Calculated properties

Q: What does r2SCAN+rVV10//rev-vdW-DF2 give for the reaction Ru(EtCp)(dmpd)* → Ru(cyclo[C(CHCH3)CHCHCHCH])(dmpd)* + H* on Ru(0001) precovered with 5.0 O per nm² (1.59 nm² cell, dmpd: 2,4-dimethylpentadienyl) (remark: the same calculation in rev-vdW-DF2 missed its lab check on clean surfaces' barriers; the barrier may be too high, as the path starts above the reactants' lowest state)?
A: The activation barrier from the adsorbed reactant is 0.73 eV and the energy of the transition state less that on the clean surface, both relative to the gas is 0.44 eV.

Q: What does HSE06 (relaxed in HSE06) give for an O vacancy in amorphous InGaZnO4 (mean over samples, Fermi level at the conduction band minimum, against ½O2) (remark: a learned potential made the glass; not checked against measurements)?
A: The formation energy at the most stable site (charge +2) is 2.16 eV and the formation energy at the most stable site (charge 0) is 2.50 eV.

Q: What does PBEsol on HSE06 geometries give for Al on Hf's site next to F on O's site in monoclinic HfO2 in P21/c (charge +1, spin 1/2, on the O site with 3 Hf at a mean 2.08 Å, about C1 symmetry, nucleus: Hf with 7 O at 2.02 to 2.28 Å, 2.12 Å from the atom with the most spin) (remark: a lower, rearranged state exists)?
A: The net spin on the atom (in its Voronoi cell) is -0.009 electrons.

Q: What does optB88-vdW//rev-vdW-DF2 give for the surface dissociation step AlHCl* + * → AlCl* + H* on Al/Rh-terminated RhAl(110) (remark: the same calculation in rev-vdW-DF2 missed its lab check; a bond is so stretched that an adsorbate may be little more than its pieces)?
A: The activation barrier from the adsorbed reactant is 0.02 eV.

Task: estimate the PBEsol + Boltzmann transport result for LaNi2Si (lanthanum nickel silicide) in R-3m, no. 166 (remark: the same calculation in r2SCAN missed its lab check).
Answer: phonon-limited resistivity at 295 K (along a) 14.1 μΩ cm, phonon-limited resistivity at 295 K (along c) 46.7 μΩ cm and phonon-limited resistivity at 295 K (averaged over directions) 18.4 μΩ cm

Q: What does harmonic transition-state theory on RPBE//rev-vdW-DF2 give for decomposition of adsorbed Si(CH3)(CHCH2) to adsorbed SiCHCH2 and adsorbed CH3 on Al-terminated θ-CuAl2(001)?
A: The log10 of the forward rate constant in s⁻¹ (200 °C) is -1.8, the log10 of the forward rate constant in s⁻¹ (300 °C) is 0.8, the log10 of the forward rate constant in s⁻¹ (400 °C) is 2.5 and the log10 of the backward rate constant in s⁻¹ (300 °C, per site at unit coverages) is 4.5.

Task: estimate the RPBE-D3//r2SCAN+rVV10 result for TiCp(OMe)3 adsorbed on α-cristobalite SiO2(101) with 4.9 single silanols per nm² (coverage 0.61 × 10¹⁴ cm⁻², molecular state) (remark: the same calculation in r2SCAN+rVV10 missed its lab check).
Answer: adsorption energy (negative if bound) -1.12 eV

Q: What does optB88-vdW//rev-vdW-DF2 give for the surface dissociation step CH3CH(CH3)NCH2* + * → CH3CH(CH3)NCH* + H* on Al/Co-terminated CoAl(110) (remark: not checked against measurements)?
A: The reaction energy (each species adsorbed separately) is -0.55 eV.